{"compound": "NbW3S4Te4", "space_group": "Pm", "system": "Se substituting for S (site 2 of 4), 1 in 8", "method": "optB88-vdW", "DOS near E_F (about ±0.4 eV) [states/eV per atom]": 0.386}
{"compound": "HfCu2", "space_group": "P6/mmm", "system": "(10-11) slab, d_slab = 15.6 Å", "method": "DFT-r2SCAN", "DOS near E_F (about ±0.2 eV) [states/eV per atom]": 0.582}
{"compound": "Co2Pt3", "space_group": "I4/mmm", "system": "(110) slab, d_slab = 7.6 Å", "method": "DFT-HSE06", "electron work function [eV]": 4.93}
{"compound": "Hf2PSe2", "space_group": "R-3m", "method": "r²SCAN+D3(BJ)", "a-axis lattice constant [angstrom]": 3.695, "unit-cell parameter c [angstrom]": 27.66, "density [g/cc]": 8.315, "average nearest-neighbor distance ⟨d_NN⟩ [angstrom]": 2.629, "average interlayer spacing [angstrom]": 9.220}